Computed values

Crystal; Space group; Functional; Density of states within about 0.4 eV of the Fermi level [states/eV per atom]
HfZr2Pd4As4; P1; DFT (r2SCAN); 0.204